r2SCAN+rVV10 gives the (10-10) surface of hcp Hf (P63/mmc) a work function of 4.0 eV. Measurements on Hf (P63/mmc) find a work function of 3.53 eV (thermionic).

r2SCAN+rVV10 gives double perovskite strontium yttrium tantalate a density of 6.43 g/cm³, an energy above competing phases of -49 meV/atom and a cohesive energy of 6.90 eV/atom.

r2SCAN+rVV10 gives Ca5Si2N6 (C2/m) a formation energy of -1.4 eV/atom.

r2SCAN gives Fe2Co3Ga (P-3m1) (elements: metals) an energy of the cheapest swap of two unlike atoms of 0.21 eV.

HSE06 predicts that K2PtAs2 (Cmcm) has a calculated band gap of 1.0 eV.

r2SCAN+DMFT at 600 K with U = 10.1 eV and a fixed double counting, paramagnetic predicts that SrCoO3 (C2/m) (u: 10.1, double counting: fixed, kelvin: 600) has a paramagnet's gap by DMFT of 0.0 eV, a paramagnet's largest lasting local moment along one axis by DMFT of 0.82 μB and a largest instantaneous local moment along one axis by DMFT of 1.54 μB.

r2SCAN gives Ti42ON28 (R-3) (no spin) a volume of 11 Å³/atom.

PBEsol predicts that Pt5Ge2 (C2/c) has a volume of 16 Å³/atom.

r2SCAN predicts that the (001) surface of NaHf2N3 (Cmcm) has an ionization energy of 4.3 eV.

HSE06 gives Ba2Ta2O7 (Cmcm) a calculated band gap of 4.4 eV.

r2SCAN predicts that Bi3ScO6 (Cc) (no spin) has a formation energy of -1.9 eV/atom.

r2SCAN predicts that Li4MnNbW2O12 (P1) has a largest atomic moment of 3.21 μB, a magnetisation of 0.00 T and a lead of parallel spins over the best other order of -5 meV per magnetic atom.

HSE06 gives NaScP2S6 (Fdd2) a calculated band gap of 3.8 eV.

r2SCAN+rVV10 gives a neutral Cu-site vacancy (V_Cu) in Cu2HgSnSe2S2 (C2) a change of the net moment by a vacancy of 0.00 μB.

r2SCAN predicts that magnesium metaborate (MgB2O4) (C2/c) has a net magnetic moment of 0.0 μB/atom.

r2SCAN+D4 predicts that a (11-20)-oriented SbTe2 surface (P-3m1) (remark: perhaps lowered by a distortion) has a surface energy of 0.2 J/m2.